Calculated properties

CoSi2 (Fm-3m), Mg on Co's site
functional: PBEsol
remark: not checked against measurements
ΔE<sub>f</sub> relative to the most stable Mg site (Co-rich limit set by E<sub>f</sub> = 0 for a native defect): 1.60 eV
ΔE<sub>f</sub> relative to the most stable Mg site (Si-rich limit set by E<sub>f</sub> = 0 for a native defect): 0.64 eV
formation energy relative to the most stable Mg site, at the midpoint of the chemical potential range: 1.06 eV

CuAl (C2/m), Mg replacing Al, the 4i Al site whose nearest neighbor is Cu at 2.50 Å, cell with β = 125°
functional: r²SCAN
remark: not checked against measurements
ΔE<sub>f</sub> relative to the most stable Mg site (Cu-rich limit set by E<sub>f</sub> = 0 for a native defect): 0.12 eV
ΔE<sub>f</sub> relative to the most stable Mg site (Al-rich limit set by E<sub>f</sub> = 0 for a native defect): 0.12 eV
formation energy relative to the most stable Mg site, at the midpoint of the chemical potential range: 0.12 eV